Within ωB97X-D3(BJ), the gas-phase reaction Mo(N(CH3)2)4 + cyclo[OSiH2OSiH2] → Mo(OSiH2OSiH2N(CH3)2)(N(CH3)2)3 (second reactant: a molecular model of a siloxane ring of two Si; surface modeled: silica) is found to have a net atomic charge of Mo in the product from Hirshfeld population analysis of 0.69 e and a Hirshfeld atomic charge of the silicon at the reaction centre in the product of 0.42 e.